{"compound": "VTa2NbO8", "space_group": "Pmmm, #47", "method": "HSE", "computed energy band gap [eV]": 0.0}
{"compound": "Cd3ZnS3Se", "space_group": "Pm", "system": "+2.25% uniaxial strain along [010], other dimensions held", "method": "HSE", "computed energy band gap [eV]": 2.2}
{"compound": "Li2NbSbO6", "space_group": "R3, #146", "method": "GGA-PBE", "computed energy band gap [eV]": 2.7}
{"compound": "GeSc2TeS3", "space_group": "Imm2, #44", "system": "+3.6% biaxial strain parallel to (001)", "method": "GGA-PBE", "computed energy band gap [eV]": 0.0}
{"compound": "Ca2CuFeO4", "space_group": "P4/mmm, #123", "system": "+1.2% biaxial strain parallel to (001)", "method": "RPBE", "computed energy band gap [eV]": 0.0}
{"compound": "rock-salt TiC", "system": "10 GPa", "method": "GGA-PBEsol", "computed energy band gap [eV]": 0.0}
{"compound": "GeO", "system": "nanosheet", "method": "DFT-LDA", "computed energy band gap [eV]": 2.0}
{"compound": "Cr4GaAlC2", "space_group": "P-6m2, #187", "system": "-0.5% biaxial strain parallel to (0001)", "method": "GGA-PBE", "computed energy band gap [eV]": 0.0}